Task: estimate the hybrid DFT (HSE06) result for Auᵢ in diamond cubic silicon (No. 227) (charge 0, spin 1/2, about Td symmetry, nucleus: Si with 4 Si at 2.34 to 2.35 Å, 4.83 Å from the atom with the most spin, mean of 4 alike) (remark: this charge is never the stable one; probably depends on the cell's size; the isotropic part lacks core polarization).
Answer: ²⁹Si A-tensor principal component of least magnitude -66.2 MHz, middle principal silicon-29 HFC value by magnitude -66.2 MHz and largest-magnitude principal component of A(²⁹Si) -77.4 MHz